Computed values

When TeSe (Fm-3m) is calculated with DFT-r2SCAN, the density of states N(E) averaged over approximately EF ± 0.2 eV is 0.520 states/eV per atom, the mean Fermi velocity ⟨vF⟩ is 16.24 10⁵ m/s, the Hill-averaged shear modulus GH is 14.20 GPa, the Hill-averaged Young's modulus is 39.67 GPa, the energy per atom referenced to the P1 structure is 158.5 meV per atom and the Voigt-Reuss-Hill Poisson ratio ν_VRH is 0.397.